Crystal & Functional & Remark & Result \\
\hline
glassy Ge14Te46Se40 & r2SCAN+rVV10 & a learned potential made the glass; this method failed its lab check; its conductivities tend to be low & κAF(600 K) 0.129 W m⁻¹ K⁻¹ \\
glassy Hf0.65Si0.35O0.8N0.8 & r2SCAN+rVV10 & a learned potential made the glass; this method failed its lab check; its conductivities tend to be low & κAF(600 K) 0.838 W m⁻¹ K⁻¹ \\
glassy Ge15Se75Te10 & r2SCAN+rVV10 & a learned potential made the glass; this method failed its lab check; its conductivities tend to be low & κAF(600 K) 0.129 W m⁻¹ K⁻¹ \\
glassy Sb16Ge14Se53Te17 & r2SCAN+rVV10 & a learned potential made the glass; this method failed its lab check; its conductivities tend to be low & κAF(100 K) 0.126 W m⁻¹ K⁻¹; κAF(150 K) 0.132 W m⁻¹ K⁻¹; κAF(200 K) 0.135 W m⁻¹ K⁻¹; κAF(250 K) 0.136 W m⁻¹ K⁻¹; κAF(400 K) 0.137 W m⁻¹ K⁻¹; κAF(500 K) 0.138 W m⁻¹ K⁻¹ \\
amorphous Si58N30H12 at 2.165 g/cm³ & r2SCAN+rVV10 & a learned potential made the glass; this method failed its lab check; its conductivities tend to be low & κAF(600 K) 0.814 W m⁻¹ K⁻¹ \\
glassy 25.8Al2O3–48.5SnO2–15.2In2O3–10.6Ga2O3 (mol%) & r2SCAN+rVV10 & a learned potential made the glass; this method failed its lab check; its conductivities tend to be low & κAF(100 K) 0.408 W m⁻¹ K⁻¹; κAF(150 K) 0.564 W m⁻¹ K⁻¹; κAF(200 K) 0.677 W m⁻¹ K⁻¹; κAF(250 K) 0.759 W m⁻¹ K⁻¹; κAF(400 K) 0.893 W m⁻¹ K⁻¹; κAF(500 K) 0.935 W m⁻¹ K⁻¹ \\
glassy 43.7SnO2–41.4ZnO–14.9In2O3 (mol%) & r2SCAN+rVV10 & a learned potential made the glass; this method failed its lab check; its conductivities tend to be low & κAF(600 K) 0.918 W m⁻¹ K⁻¹ \\
glassy B50C50 (2.099 g/cm3) & r2SCAN+rVV10 & a learned potential made the glass; this method failed its lab check; its conductivities tend to be low & κAF(100 K) 0.434 W m⁻¹ K⁻¹; κAF(150 K) 0.781 W m⁻¹ K⁻¹; κAF(200 K) 1.11 W m⁻¹ K⁻¹; κAF(250 K) 1.40 W m⁻¹ K⁻¹; κAF(400 K) 1.96 W m⁻¹ K⁻¹; κAF(500 K) 2.17 W m⁻¹ K⁻¹ \\
amorphous Si50Na35Li15 oxide & r2SCAN+rVV10 & a learned potential made the glass; this method failed its lab check; its conductivities tend to be low & κAF(100 K) 0.418 W m⁻¹ K⁻¹; κAF(150 K) 0.562 W m⁻¹ K⁻¹; κAF(200 K) 0.658 W m⁻¹ K⁻¹; κAF(250 K) 0.724 W m⁻¹ K⁻¹; κAF(400 K) 0.838 W m⁻¹ K⁻¹; κAF(500 K) 0.879 W m⁻¹ K⁻¹ \\
glassy 68.3SiO2–18.3La2O3–9.8MgO–3.7K2O (mol%) & r2SCAN+rVV10 & a learned potential made the glass; this method failed its lab check; its conductivities tend to be low & κAF(600 K) 0.738 W m⁻¹ K⁻¹ \\
amorphous Sb30Te70 & r2SCAN+rVV10 & a learned potential made the glass; this method failed its lab check; its conductivities tend to be low & κAF(100 K) 0.151 W m⁻¹ K⁻¹; κAF(150 K) 0.157 W m⁻¹ K⁻¹; κAF(200 K) 0.160 W m⁻¹ K⁻¹; κAF(250 K) 0.161 W m⁻¹ K⁻¹; κAF(400 K) 0.162 W m⁻¹ K⁻¹; κAF(500 K) 0.162 W m⁻¹ K⁻¹ \\
glassy As42S58 & r2SCAN+rVV10 & a learned potential made the glass; this method failed its lab check; its conductivities tend to be low & κAF(600 K) 0.188 W m⁻¹ K⁻¹ \\
glassy 70.1HfO2–29.9La2O3 (mol%) & r2SCAN+rVV10 & a learned potential made the glass; this method failed its lab check; its conductivities tend to be low & κAF(100 K) 0.408 W m⁻¹ K⁻¹; κAF(150 K) 0.543 W m⁻¹ K⁻¹; κAF(200 K) 0.640 W m⁻¹ K⁻¹; κAF(250 K) 0.706 W m⁻¹ K⁻¹; κAF(400 K) 0.807 W m⁻¹ K⁻¹; κAF(500 K) 0.837 W m⁻¹ K⁻¹ \\
glassy 50Nb2O5–13.9La2O3–19.7TiO2–16.4SiO2 (mol%) & r2SCAN+rVV10 & a learned potential made the glass; this method failed its lab check; its conductivities tend to be low & κAF(100 K) 0.388 W m⁻¹ K⁻¹; κAF(150 K) 0.530 W m⁻¹ K⁻¹; κAF(200 K) 0.630 W m⁻¹ K⁻¹; κAF(250 K) 0.703 W m⁻¹ K⁻¹; κAF(400 K) 0.827 W m⁻¹ K⁻¹; κAF(500 K) 0.868 W m⁻¹ K⁻¹ \\
glassy 35SiO2–15ZrO2–50TeO2 (mol%) & r2SCAN+rVV10 & a learned potential made the glass; this method failed its lab check; its conductivities tend to be low & κAF(600 K) 0.645 W m⁻¹ K⁻¹ \\
amorphous Ge46Se54 & r2SCAN+rVV10 & a learned potential made the glass; this method failed its lab check; its conductivities tend to be low & κAF(600 K) 0.197 W m⁻¹ K⁻¹ \\
amorphous Zr84Hf10La6 oxynitride with 8% N & r2SCAN+rVV10 & a learned potential made the glass; this method failed its lab check; its conductivities tend to be low & κAF(100 K) 0.453 W m⁻¹ K⁻¹; κAF(150 K) 0.644 W m⁻¹ K⁻¹; κAF(200 K) 0.781 W m⁻¹ K⁻¹; κAF(250 K) 0.877 W m⁻¹ K⁻¹; κAF(400 K) 1.03 W m⁻¹ K⁻¹; κAF(500 K) 1.07 W m⁻¹ K⁻¹ \\
glassy B78H22 (1.967 g/cm3) & r2SCAN+rVV10 & a learned potential made the glass; the alloy has partly unmixed; this method failed its lab check; its conductivities tend to be low & κAF(600 K) 1.37 W m⁻¹ K⁻¹ \\
glassy Ge46Te41Se13 & r2SCAN+rVV10 & a learned potential made the glass; this method failed its lab check; its conductivities tend to be low & κAF(600 K) 0.163 W m⁻¹ K⁻¹ \\
glassy 25Na2O–75SiO2 (mol%) & r2SCAN+rVV10 & a learned potential made the glass; this method failed its lab check; its conductivities tend to be low & κAF(600 K) 0.881 W m⁻¹ K⁻¹ \\
glassy 50Bi2O3–50La2O3 (mol%) & r2SCAN+rVV10 & a learned potential made the glass; this method failed its lab check; its conductivities tend to be low & κAF(100 K) 0.319 W m⁻¹ K⁻¹; κAF(150 K) 0.412 W m⁻¹ K⁻¹; κAF(200 K) 0.474 W m⁻¹ K⁻¹; κAF(250 K) 0.516 W m⁻¹ K⁻¹; κAF(400 K) 0.576 W m⁻¹ K⁻¹; κAF(500 K) 0.593 W m⁻¹ K⁻¹ \\
glassy Sb34In11Te55 & r2SCAN+rVV10 & a learned potential made the glass; this method failed its lab check; its conductivities tend to be low & κAF(100 K) 0.149 W m⁻¹ K⁻¹; κAF(150 K) 0.155 W m⁻¹ K⁻¹; κAF(200 K) 0.157 W m⁻¹ K⁻¹; κAF(250 K) 0.158 W m⁻¹ K⁻¹; κAF(400 K) 0.160 W m⁻¹ K⁻¹; κAF(500 K) 0.160 W m⁻¹ K⁻¹ \\
amorphous Al65Ti19La16 oxide & r2SCAN+rVV10 & a learned potential made the glass; this method failed its lab check; its conductivities tend to be low & κAF(100 K) 0.450 W m⁻¹ K⁻¹; κAF(150 K) 0.685 W m⁻¹ K⁻¹; κAF(200 K) 0.863 W m⁻¹ K⁻¹; κAF(250 K) 0.994 W m⁻¹ K⁻¹; κAF(400 K) 1.21 W m⁻¹ K⁻¹; κAF(500 K) 1.29 W m⁻¹ K⁻¹ \\
glassy 61SiO2–39MgO (mol%) & r2SCAN+rVV10 & a learned potential made the glass; this method failed its lab check; its conductivities tend to be low & κAF(600 K) 1.21 W m⁻¹ K⁻¹ \\